Computed values

With DFT-r2SCAN, we obtain for Cl at the Σ5 (310)[001] symmetric tilt grain boundary in fcc Ir (1.07 solute atoms per nm²) (remark: this method missed its lab check) a min. E_seg, E(most stable segregation site) − E(most stable site in bulk Ir) of -2.32 eV.